Simulation summary

Formula	Symmetry	Functional	Remark	Result
Rb3Pa3UN8	R-3m	r2SCAN shifted to the HSE06 gap	-	direct absorption onset at α = 1 μm⁻¹ 3.46 eV; calculated E_onset − E_g 0.39 eV; direct absorption onset at α = 10 μm⁻¹ 3.79 eV; coefficient of direct absorption for 589 nm light 0.00 per μm; ideal solar cell efficiency η (thickness L = 0.5 μm, direct absorption) 1.5 %
ZrSb	P63/mmc, hexagonal	r2SCAN+rVV10	-	imaginary part of the interband dielectric function at 0.5 eV 31; imaginary part of the interband dielectric function at 0.75 eV 27; imaginary part of the interband dielectric function at 1 eV 24; imaginary part of the interband dielectric function at 1.25 eV 20; imaginary part of the interband dielectric function at 1.5 eV 15; imaginary part of the interband dielectric function at 2 eV 13
MnCoSi2	P21, monoclinic	DFT (r2SCAN)	metallic, and in good metals electrons carry most of the heat	bulk-to-shear modulus ratio 1.82; P-wave velocity V_P 7.51 km s⁻¹; transverse sound velocity 4.23 km s⁻¹; mean sound speed 4.71 km s⁻¹; Debye temperature 628 K; minimum lattice contribution to the thermal conductivity 1.8 W/mK
Sr2Rh3AuSn4	P-4m2, tetragonal	DFT (r2SCAN)	-	average atomic basin volume of strontium from Bader analysis 19.2 Å³; average atomic basin volume of rhodium from Bader analysis 24.4 Å³; average atomic basin volume of gold from Bader analysis 25.7 Å³; average atomic basin volume of tin from Bader analysis 23.0 Å³
Pd7Au2	P-31m	DFT (r2SCAN)	-	density of states at the Fermi level with spin-orbit coupling 1.21 per eV per atom
Tl2Pb3UTe6	C2/m, monoclinic	r2SCAN+rVV10	-	Bader partial charge averaged over Tl sites 0.43 e; Bader partial charge averaged over Pb sites 0.78 e; Bader partial charge averaged over U sites 1.75 e; Bader partial charge averaged over Te sites -0.82 e
GdIn	Pmmm, orthorhombic	DFT (r2SCAN)	-	occupation n_5d per Gd atom 2.2; mean energy of the filled gadolinium 5d states measured from the Fermi level -1.77 eV; occupation n_4f per Gd atom 7.0; mean energy of the filled gadolinium 4f states measured from the Fermi level -5.54 eV; occupation n_5s per In atom 1.1; mean energy of the filled indium 5s states measured from the Fermi level -5.53 eV
C16H12F3NO2	P-1, triclinic	r2SCAN+rVV10	-	electric field gradient V_zz at N -2.28 ×10²¹ V/m²; η_Q(N) 0.13; magnitude of C_Q(N) 1.13 MHz; highest-frequency N NQR line 0.882 MHz
TiTaP2	P-3m1, trigonal	DFT (r2SCAN)	-	real part of the dielectric function at 633 nm 1.6; ε_2 at 633 nm 20
LaCu	Pm-3m, cubic	DFT (r2SCAN)	-	small-sphere absorption in water over the 400–700 nm range 21 μm²/μm³; small-sphere absorption in water over the 700–1350 nm range 8.0 μm²/μm³
TlAlF4 (thallium tetrafluoroaluminate)	P4/mmm, tetragonal	DFT (r2SCAN)	-	Bader partial charge averaged over Tl sites 0.90 e; Bader partial charge averaged over Al sites 2.65 e; Bader partial charge averaged over F sites -0.89 e
Sr4Ni3Bi8	P-4m2, tetragonal	r2SCAN+rVV10	-	R at λ = 450 nm 43 %; R at λ = 550 nm 53 %; R at λ = 633 nm 59 %; R at λ = 650 nm 61 %